DFT results

BaS4W [#62] by a fit to the RPA's screening (on r2SCAN's bands) -> range-separation parameter 1.21 Å⁻¹
Ag14Br18GaLi3 [#157] by a fit to the RPA's screening (on r2SCAN's bands) -> range-separation parameter 1.21 Å⁻¹
ε-Bi2O3 by a fit to the RPA's screening (on r2SCAN's bands) -> range-separation parameter 1.26 Å⁻¹
CdCl2 [#164] by a fit to the RPA's screening (on r2SCAN's bands) -> range-separation parameter 1.32 Å⁻¹
Be2GaLiSe4 [#82] by a fit to the RPA's screening (on r2SCAN's bands) -> range-separation parameter 1.22 Å⁻¹
AlDy2O6Sc [#14] by a fit to the RPA's screening (on r2SCAN's bands) -> range-separation parameter 1.46 Å⁻¹
Ba2Bi2O5 [#14] by a fit to the RPA's screening (on r2SCAN's bands) -> range-separation parameter 1.30 Å⁻¹
CdMgO14Ta3Tl3 [#166] by a fit to the RPA's screening (on r2SCAN's bands) -> range-separation parameter 1.36 Å⁻¹